{"formula": "tetragonal ordered In₀.₅Al₀.₅N", "sg": "I-42d, No. 122", "xc": "r2SCAN", "quadrupole coupling size (Al) [MHz]": 2.12, "highest NQR line (Al) [MHz]": 0.635, "field gradient Vzz (N) [×10²¹ V/m²]": -2.38, "field gradient's asymmetry (N)": 0.26, "quadrupole coupling size (N) [MHz]": 1.18, "highest NQR line (N) [MHz]": 0.959}
{"formula": "orthorhombic MgNi₁₄Cu", "sg": "Amm2, No. 38", "xc": "r2SCAN", "quadrupole coupling size (Cu) [MHz]": 20.0, "highest NQR line (Cu) [MHz]": 10.1}
{"formula": "AlHS", "sg": "Pnnm", "xc": "r2SCAN+rVV10", "quadrupole coupling size (H) [MHz]": 0.072, "highest NQR line (H) [MHz]": 0.055, "field gradient Vzz (S) [×10²¹ V/m²]": -6.32, "field gradient's asymmetry (S)": 0.07, "quadrupole coupling size (S) [MHz]": 10.6, "highest NQR line (S) [MHz]": 5.31}
{"formula": "tetragonal SrBiPaO₂", "sg": "I4mm, No. 107", "xc": "r2SCAN", "quadrupole coupling size (Bi) [MHz]": 195, "highest NQR line (Bi) [MHz]": 32.5, "field gradient Vzz (O) [×10²¹ V/m²]": -1.96, "field gradient's asymmetry (O)": 0.15, "quadrupole coupling size (O) [MHz]": 1.21, "highest NQR line (O) [MHz]": 0.362}
{"formula": "trigonal Ba₃CaTc₂O₉", "sg": "P-3m1, No. 164", "xc": "r2SCAN", "quadrupole coupling size (Tc) [MHz]": 14.1, "highest NQR line (Tc) [MHz]": 2.35}
{"formula": "hexagonal MgGaAl", "sg": "P-6m2, No. 187", "xc": "r2SCAN", "quadrupole coupling size (Ga) [MHz]": 30.3, "highest NQR line (Ga) [MHz]": 15.1, "field gradient Vzz (Al) [×10²¹ V/m²]": 0.84, "field gradient's asymmetry (Al)": 0.00, "quadrupole coupling size (Al) [MHz]": 2.99, "highest NQR line (Al) [MHz]": 0.897}
{"formula": "LaRhAsN", "sg": "P4/nmm", "xc": "r2SCAN", "quadrupole coupling size (N) [MHz]": 1.45, "highest NQR line (N) [MHz]": 1.09}
{"formula": "Cs2PdH2", "sg": "Pnnm", "xc": "r2SCAN+rVV10", "quadrupole coupling size (H) [MHz]": 0.059, "highest NQR line (H) [MHz]": 0.044}